First-principles data

Crystal	Symmetry	Method	Remark	Conduction-band effective mass [m₀]
monoclinic K3Lu3Se2S4	C2/m	r2SCAN+D3(BJ)	doubtful	0.57